At the r2SCAN+rVV10 level, an O atom (in H2O; bonded to 2 H, and to Ga of the surface; donating an H bond to O) of reacted H2O2 (split into H2O (on Ga) and O (on As and Ga)) on clean GaAs(110) (coverage 0.74 × 10¹⁴ cm⁻²) (remark: other products may be lower) shows a shortest O–H bond length of 0.96 Å, a longest O–H bond of 1.01 Å, an adsorbate–substrate bond distance d(O–Ga) of 2.10 Å, a d(H···O) of the donated H-bond of 1.66 Å and a height above the topmost non-hydrogen atom of the adsorbate-free surface of 1.0 Å.